Simulation summary

compound; space group; functional; magnetic moment [μB per atom]
hexagonal CaPt₂; #194; r2SCAN; 0.00
orthorhombic Sr₃PbN; #62; r2SCAN; 0.00